{"formula": "rhombohedral Cs6CdTl6Ge6", "sg": "#148", "case": "(10-11)-oriented surface", "xc": "GGA-PBEsol", "IP [eV]": 2.54}
{"formula": "Cs2SnH6", "sg": "Fm-3m", "case": "(311) surface", "xc": "r²SCAN", "IP [eV]": 4.17}